Calculated properties

* a-Ga-Zn-O (cation ratio Ga:Zn = 1:5), O atom (bonded to 1 Ga and 3 Zn at 2.03 to 2.12 Å), defect-free, quenched sample 6: LAK on r2SCAN geometries (remark: such values missed their lab check; a learned potential made the glass) ¹⁷O QCC (C_Q) 2.99 MHz